Simulation summary

With transition-state theory on rev-vdW-DF2//r²SCAN+rVV10, we obtain for Si3H8 adsorbed on amorphous SiO2 with 4.1 OH per 100 Å² of surface (1.45 nm² supercell, gas pressure 10 Pa) (remark: not checked against measurements; one patch of a glass that a learned potential made; the slab has a lower form) a log10 of the equilibrium fractional coverage by the intact molecule at 250 °C, ignoring reactions of -7.8.